Within DFT (r2SCAN), a 2D form of AlSe (uniaxial Δa/a0 = +1.5%, with a the shortest lattice vector) is found to have a VBM depth below vacuum of 5.29 eV. A 2D form of PtS2 was studied in LAK, where its VBM depth below vacuum equals 6.77 eV. Within DFT (PBE), a 2D form of Au2ZnSiS4 is found to have a VBM depth below vacuum of 5.27 eV. A sheet of Ga2Sb2S3Te3 (on the lattice of Sc2Sb2S3Te3) was studied in DFT (PBEsol) (remark: doubtful), where its VBM depth below vacuum equals 5.00 eV. A 2D form of InB2N3 (+3% in-plane uniaxial strain perpendicular to the shortest lattice vector, other dimensions fixed) was studied in DFT (PBE), where its VBM depth below vacuum equals 5.22 eV. A 2D form of GaIn3Te2Se2 (uniaxially strained in-plane by +2%, normal to a shortest lattice vector) was studied in PBE+D3 (remark: doubtful), where its VBM depth below vacuum equals 5.56 eV. A 2D form of Ge2PBr (-2% in-plane biaxial strain) was studied in DFT (LDA), where its VBM depth below vacuum equals 5.50 eV. Within DFT (PBEsol), a 2D form of ScCl3 is found to have a VBM depth below vacuum of 8.13 eV. A 2D form of HfSe2 was studied in DFT (PBEsol), where its VBM depth below vacuum equals 5.47 eV. Within DFT (PBE), a 2D form of WS2 is found to have a VBM depth below vacuum of 5.71 eV. Within DFT (PBE), a 2D form of ordered W0.5Mo0.5S2 (uniaxially strained in-plane by -2%, normal to a shortest lattice vector) is found to have a VBM depth below vacuum of 5.84 eV. A 2D form of GeSb2STe3 (uniaxially strained in-plane by +3%, normal to a shortest lattice vector) was studied in DFT (PBEsol) (remark: doubtful), where its VBM depth below vacuum equals 5.01 eV.